Computed values

Within DFT (r2SCAN), BiRuO₄ (Cmcm, No. 63) is found to have an a-axis hole effective mass of 1.5 m_0, a m*h,b of 6.4 m_0 and a c-axis hole effective mass of 6.5 m_0.